We ran PBEsol on Cd1 Li2 Si1 Te4 in I-42m, no. 121 and found that its energy of formation is -0.48 eV/atom.
We ran PBEsol on HSE06 bands with spin–orbit coupling on Hf1 S4 Sn1 in P-3m1, no. 164 (remark: doubtful) and found that its hole mobility at 300 K (along c) is 22.27 cm²/(V s) and its hole mobility at 300 K (normal to the strained plane) is 22.27 cm²/(V s).
When Co3Ni5 in P2/m is calculated with optB88-vdW, the density of states within about 0.4 eV of the Fermi level is 1.236 states/eV per atom, the spin polarisation near the Fermi level is -65.24 % and the largest spin moment on one atom is 1.648 μB.
When Cd2 Hg3 S3 Se2 in Imm2, no. 44 (+2.4% biaxial strain parallel to (001), zero out-of-plane strain) is calculated with PET-OMat-S (machine-learned potential), the energy relative to the unstrained cell is 9.416 meV/atom and the mean in-plane stress, positive in tension is 2.120 GPa.
We ran HSEsol on Ag1 Cu1 Hg1 Si1 Te4 in I-4, no. 82 and found that its mean electron mass is 0.08 m_e.
When B1 Mg3 N3 in P4/mmm, no. 123 is calculated with SevenNet-0 (machine-learned potential) (remark: without LO-TO splitting), the top optical phonon is 1762 cm-1.
We ran LDA on Al1 Si2 Zr6 in P-62m, no. 189 and found that its energy of formation is -0.58 eV/atom.
We ran r2SCAN+SOC on Ca1 Li2 O4 Ti1 in I-42m, no. 121 and found that its hole mass (harmonic mean over directions) is 3.071 m_e.
We ran r2SCAN+D3(BJ) on In1 N4 Sc1 Y2 in P4/mmm, no. 123 (remark: doubtful) and found that its hole mass (harmonic mean over directions) is 0.563 m_e.
We ran r²SCAN on C1 N1 Nb2 Ta2 in Imm2, no. 44 and found that its density is 11.50 g/cm³, its mean distance to the nearest neighbour is 2.103 Å, its lattice constant a is 4.400 Å, its lattice constant b is 4.406 Å, its lattice constant c is 8.548 Å and its mean distance from the Nb site to its 3 nearest neighbours is 2.174 Å.
When Cs2CaH2F2 in I4/mmm (at 1 GPa) is calculated with PBE0+SOC (remark: without LO-TO splitting), the top optical phonon is 953 cm-1.
When Cd1 Hg2 S4 Zn1 in Cm, no. 8 is calculated with PBEsol, the hole mass (harmonic mean over directions) is 0.133 m_e, the shear modulus (Hill average) is 19.61 GPa, the Young's modulus (Hill average) is 53.39 GPa, the highest zone-centre vibration of the computed cell is 311.2 cm⁻¹, the Poisson's ratio (Hill average) is 0.361 and the longitudinal speed of sound in a polycrystal is 3.801 km/s.
We ran LDA on LiYPtSn in F-43m and found that its hole mass (harmonic mean over directions) is 0.272 m_e.
When Mg4 O5 Zn1 in R-3m, no. 166 (under biaxial strain of -1.6% in the (0001) plane) is calculated with r2SCANh, the theoretical smallest direct gap is 5.291 eV.
When Ti2N2S in P-3m1 (on the lattice of Hf2N2S) is calculated with PBEsol, the density of states within about 0.2 eV of the Fermi level is 0.116 states/eV per atom.
When Li2 O2 Sr1 in I4_1/amd, no. 141 is calculated with PBEsol, the lowest optical phonon at the zone centre (negative if imaginary) is -104.1 cm⁻¹, the mean electronic relative permittivity is 3.533, the long-wavelength refractive index (mean over directions) is 1.880 and the birefringence (extraordinary less ordinary index) is -0.052.
We ran r2SCAN+SOC on Al4 Cu5 In1 in P4/mmm, no. 123 and found that its density of states within about 0.2 eV of the Fermi level is 0.260 states/eV per atom.
When Cu4 Y1 Zn2 in I4/mmm, no. 139 (under biaxial strain of +2.25% in the (001) plane) is calculated with SevenNet-0 (machine-learned potential), the lowest optical phonon at the zone centre (negative if imaginary) is 84.03 cm⁻¹.
We ran HSE06 on TiAg2Zn in I4/mmm and found that its theoretical band gap is 0.00 eV.
We ran r²SCAN on cristobalite-type GeO2 in P4_12_12, no. 92 (under biaxial strain of +1% in the (110) plane) and found that its energy relative to the unstrained cell is 0.407 meV/atom and its mean in-plane stress, positive in tension is 0.438 GPa.
We ran r2SCAN+SOC on BaAl2PtAu in I4mm and found that its theoretical band gap is 0.00 eV.
When N3 Nb5 V1 in Cm, no. 8 is calculated with r²SCAN, the density of states within about 0.4 eV of the Fermi level is 0.459 states/eV per atom, the highest zone-centre vibration of the computed cell is 611.1 cm⁻¹ and the energy of mixing from Nb2N and V2N in the P-31m structure is 35.14 meV/atom.
We ran MS1 on Ba1 Cu1 in R-3m, no. 166 and found that its density of states within about 0.2 eV of the Fermi level is 0.655 states/eV per atom.
When BaTiS3 in C2/m is calculated with r²SCAN, the lowest optical phonon at the zone centre (negative if imaginary) is -168.4 cm⁻¹.
We ran r²SCAN on O12 Ti6 W1 in R-3, no. 148 and found that its volume is 10.3 Å³/atom.
We ran rSCAN on Be1 Ge2 Mg1 P4 in I-4, no. 82 (under biaxial strain of -3.6% in the (001) plane) and found that its volume is 18.8 Å³/atom.
When Heusler FeCo2Ga (+2.4% biaxial strain parallel to (001), zero out-of-plane strain) is calculated with PET-OMat-S (machine-learned potential), the energy relative to the unstrained cell is 16.42 meV/atom and the mean in-plane stress, positive in tension is 8.833 GPa.
We ran PBEsol on Sr2Ca4Te5Se in C2/m and found that its longitudinal speed of sound in a polycrystal is 4.001 km/s, its transverse speed of sound in a polycrystal is 2.335 km/s and its elastic Debye temperature is 243.6 K.
We ran MACE-MPA-0 (machine-learned potential) on Mo1 Si4 Ti1 W2 in Pm, no. 6 and found that its energy of formation is -0.26 eV/atom.
We ran PBEsol on Mg1 Te7 Zn6 in R3m, no. 160 and found that its hole mass (harmonic mean over directions) is 0.223 m_e, its shear modulus (Hill average) is 21.19 GPa, its Young's modulus (Hill average) is 55.37 GPa, its elastic constant C11 is 81.24 GPa and its elastic constant C12 is 32.94 GPa.
We ran HSE06 on Co1 P2 Ru1 Y1 in F222, no. 22 and found that its density of states within about 0.4 eV of the Fermi level is 0.280 states/eV per atom and its energy of mixing from YCo2P2 and YRu2P2 in the I4/mmm structure is 93.33 meV/atom.
We ran GLLB-SC on Ca2SF2 in P-3m1 and found that its theoretical band gap is 6.71 eV.